| Compound | Symmetry | Case | Theory | Remark | Principal ⁶⁷Zn hyperfine value (smallest in size) [MHz] | Principal ⁶⁷Zn hyperfine value (middle in size) [MHz] | Principal ⁶⁷Zn hyperfine value (largest in size) [MHz] |
|---|---|---|---|---|---|---|---|
| alpha-Al2O3 | R-3c, No. 167 | Zn–Zn defect pair (Zn_Al–Zn_Al), charge +1, spin 3/2, about C1 symmetry, nucleus: Zn with 6 O at 1.92 to 2.08 Å, part of the defect, 1.99 Å from the atom with the most spin | hybrid DFT (HSE06) | the ground state is unsure; the isotropic part lacks core polarization | -29.4 | -30.6 | -42.8 |